DFT results

PBEsol ΔSCF on r²SCAN+rVV10 geometries run on bare Ru(0001), surface Ru atom (bonded to 9 Ru, and to N and Ti of the adsorbate; 0.1 Å above the adsorbate-free surface's top heavy atom; one of 2 alike) beside the adsorbed product of the step Ti(NMe2)3* → Ti(NMe2)2* + NMe2* (earlier: Ti(NMe2)4 dissociates at its bond to NMe2), coverage 0.99 per nm² (remark: its lab check passed, but had no case like this; the product may have lower forms) finished: core-level Ru 3d5/2 binding energy (from the Fermi level, calibrated to one measured line) = 279.83 eV, core-level Ru 3d5/2 binding-energy shift (relative to the substrate's own line) = -0.17 eV
ωB97M-V//ωB97X-D3(BJ) run on gaseous MoCp(CO)(NO)⁺, doublet, cation of: carbonyl(cyclopentadienyl)(nitrosyl)molybdenum finished: electronic energy of the quartet relative to the doublet = 0.48 eV